Calculated properties

Compound	Symmetry	Method	Binding energy of a hydrogen-like donor [meV]	Orbital radius of a hydrogen-like donor [Å]	Static permittivity that screens a point charge
ordered Mg0.25Zn0.75S	#31	r2SCAN	54.1	16.9	7.9